{"compound": "Fe2GeO5", "space_group": "I4_1/amd", "method": "r2SCAN", "max. AM spin splitting [eV]": 0.53, "average AM spin splitting [eV]": 0.105, "E(lowest non-altermagnetic order) − E(lowest altermagnetic order) [meV per magnetic atom]": 2.1}
{"compound": "BaYO(BO3)", "space_group": "Amm2", "method": "r2SCAN", "net magnetization [μ_B/atom]": 0.00}
{"compound": "Sc3NiC4", "space_group": "Immm", "method": "r2SCAN", "enthalpy of formation [eV/atom]": -0.54}
{"compound": "CoIr7", "space_group": "Fm-3m", "system": "(331) facet", "method": "r2SCAN", "surface energy per unit area [J/m^2]": 2.84}
{"compound": "AgTiVO5", "space_group": "I4/mmm", "method": "r2SCAN", "net magnetization [μ_B/atom]": 0.00}
{"compound": "ScSiO3", "space_group": "P21/c", "method": "r2SCAN", "volumetric mass density [g/cc]": 3.25, "E_compound − E_competing phases [meV atom⁻¹]": 114, "cohesive energy [eV/atom]": 6.65}
{"compound": "CsRbTe", "space_group": "P-62m", "method": "HSEsol", "calculated energy gap [eV]": 2.34}
{"compound": "Y2MgO4", "space_group": "P-3m1", "method": "r2SCAN", "cell volume per atom [Å³ per atom]": 12.9}
{"compound": "Zn2GeO3", "space_group": "P2_1/c", "method": "r2SCAN", "calculated energy gap [eV]": 2.01}
{"compound": "P4S3", "space_group": "R3m", "method": "r²SCAN+rVV10", "volumetric mass density [g/cc]": 2.17, "E_compound − E_competing phases [meV atom⁻¹]": 5, "cohesive energy [eV/atom]": 3.50, "experimental value": "P4S3 (Pnma): density 2.08 g/cm³ (from lattice constants, X-ray)"}
{"compound": "Li27Cr4N16", "space_group": "I-43m", "method": "PBEsol", "largest atom-resolved magnetic moment [μ_B]": 0.52, "magnetic polarization J [T]": 0.08, "abs(P(E_F)) [%]": 100, "magnetic energy difference ΔE = E_other − E_FM (lowest-energy other order) [meV per magnetic atom]": 25}
{"compound": "Hf2TeO6", "space_group": "P21/c", "method": "r²SCAN+rVV10", "calculated smallest direct gap [eV]": 2.77}